DFT results

Crystal, System, Theory, Remark, Isotropic hyperfine constant A_iso of ¹¹⁵In [MHz], Principal hyperfine parameter Aii of ¹¹⁵In (smallest in magnitude) [MHz], Second-strongest principal hyperfine coupling to the indium-115 nucleus [MHz], Largest-magnitude eigenvalue of the In-115 hyperfine matrix [MHz]
reduced-density amorphous InGaZnO₄ (ρ = 4.75 g cm⁻³), "In atom (neighbours O at 2.08, 2.09, 2.10, 2.20 and 2.27 Å; nearest metal Zn at 3.04 Å; 4.8 Å from the defect) at an O vacancy holding one H (charge 0; as H on metal; the missing O was bonded to 2 In and 1 Ga; nearest metals Ga at 1.8 Å, In at 2.3 Å, Zn at 2.9 Å, In at 3.0 Å and Ga at 3.1 Å)", LAK on r²SCAN geometries, not checked against measurements; a learned potential made the glass; the isotropic part lacks core polarization; this form is never the stable one in HSE06, 164, 160, 161, 171